Calculated properties

[r2SCAN meta-GGA] intragranular diffusion of P in bulk Cu (remark: this method missed its lab check): activation energy for diffusion (including any defect formation energy) = 1.50 eV
[HSE06 hybrid DFT] m-HfO2, Si(Hf)–S(O), charge +1, spin 1/2, on the O site with 4 Hf at a mean 2.20 Å, about C1 symmetry, nucleus: O with 3 Hf at 2.04 to 2.14 Å, 5.04 Å from the atom with the most spin (remark: this charge is never the stable one): l = 1 component of the spin population in the atom's PAW sphere = 0.015 electrons
[r2SCAN ΔSCF on r2SCAN+rVV10 geometries] Si0.5Ge0.5(100)-(2×1):Cl with one Cl per dimer atom, C atom (in C4H10Al; bonded to 2 H, C and Al; one of 2 alike) of reacted AlEt3 (split into C4H10AlCl (with Cl from the slab, with no bond to the surface) and C2H5 (on Si)), coverage 0.82 per nm² (remark: its lab check passed, but had no case like this; one random arrangement of the alloy; other products may be lower): C 1s binding energy (referenced to the vacuum level of the adsorbate-free surface, calibrated to one measured line) = 288.35 eV
[DFT (PBEsol)] BeSe (space group F-43m, cubic), in shear on (111) along [1-10], other stresses relaxed (remark: the same calculation in r2SCAN missed its lab check): ideal shear strength (ISS) taken as the first peak in true stress = 9.55 GPa
[HSE06 hybrid DFT] rock-salt MgO, V(Mg)–Ga(Mg), charge +2, spin 3/2, about C2v symmetry, nucleus: Ga with 6 O at 1.97 to 2.10 Å, part of the defect, 3.58 Å from the atom with the most spin (remark: the isotropic part lacks core polarization): A_iso(⁶⁹Ga) = -1.79 MHz, axial hyperfine coupling constant b of ⁶⁹Ga (with A∥ = a + 2b) = 0.18 MHz
[HSE06 at r2SCAN's lattice] cubic Y2O3 (space group Ia-3), interstitial O next to interstitial O, charge -2, C1 symmetry, local vibrational mode: the highest of 4, mainly a stretch of O-O (remark: its lab check passed, but had no case like this): harmonic frequency ω = 983 cm-1
[HSE06 ΔSCF on r2SCAN+rVV10 geometries] AlN(0001), with three F for every four top Al atoms, C atom (bonded to 3 H and C; C-C 1.48 Å) of intact adsorbed acetylacetone (enol), coverage 1.00 per nm² (remark: not checked against measurements; the slab has an unscreened polarization field; a bond of the surface opens): C 1s binding energy shift relative to C bonded to 3 H and C in gas-phase Hacac (1.49 Å from its heavy neighbor) = 0.06 eV
[r2SCAN meta-GGA] amorphous Ga2O3 (a-Ga2O3), O atom (bonded to 3 Ga; 3.11 Å from the defect) at an O vacancy holding one H (charge +1; as H on metal; the missing O was bonded to 3 Ga; nearest metals Ga at 1.6 Å, Ga at 2.8 Å, Ga at 3.0 Å, Ga at 3.1 Å and Ga at 3.3 Å) (remark: such values missed their lab check; a learned potential made the glass): oxygen-17 quadrupolar coupling C_Q = 6.08 MHz, η_Q = 0.07
[r2SCAN ΔSCF on r2SCAN+rVV10 geometries] H–Si(100)(2×1) with one Si–H bond per dimer atom, N atom (bonded to 2 H, and to Si of the surface) of intact adsorbed NH2, coverage 0.85 per nm² (remark: not checked against measurements; at best metastable, as a reacted form is lower; a bond of the surface opens): N 1s BE shift from N with 3 bonded H neighbors in NH3 vapor = -2.47 eV, N 1s initial-state shift vs. N bound to 3 H in NH3(g) = 0.63 eV, N 1s final-state shift (screening part only) vs. N bonded to 3 H in NH3(g) = -3.10 eV
[detailed balance with unit sticking on optB88-vdW//rev-vdW-DF2] Al(dmap)Cl2 adsorbed on Al/Cu-terminated η2-CuAl(001) (axes b < c < a), dmap: 1-dimethylamino-2-propoxide (remark: the same calculation in rev-vdW-DF2 missed its lab check on binding energies): common logarithm of the desorption rate coefficient k_des in s⁻¹ at 200 °C = -3.2, common logarithm of the desorption rate coefficient k_des in s⁻¹ at 300 °C = 0.6, common logarithm of the desorption rate coefficient k_des in s⁻¹ at 400 °C = 3.2
[r2SCAN meta-GGA] B4 OZn, point defect Fe(i), in the lowest form on its migration path (remark: a rival form or path lies close; the supercell may bias an open shell's anisotropy; not checked against measurements): lowest eigenvalue of the elastic dipole tensor in charge state +2, with the Fermi level at the VBM (positive for lattice expansion) = 13.5 eV, middle principal elastic dipole moment at charge +2, Fermi level at VBM (sign convention: positive expands the crystal) = 16.4 eV, maximum eigenvalue of the elastic dipole tensor P_ij for q = +2 and E_F = E_VBM (positive = expansive) = 16.9 eV
[PBEsol ΔSCF on r2SCAN+rVV10 geometries] clean Ir(111), W atom (in Cl4W; bonded to 4 Cl, and to 2 Ir of the surface) of the adsorbed product of the step WCl5 → WCl4* + Cl*, coverage 0.98 per nm² (remark: its lab check passed, but had no case like this; its calibration, in a metal, may not carry over; the product may have lower forms; about the mean of a spin-split line; less sure for a transition metal in a compound): BE(W 4f7/2) relative to the Fermi edge with single-line experimental calibration = 32.39 eV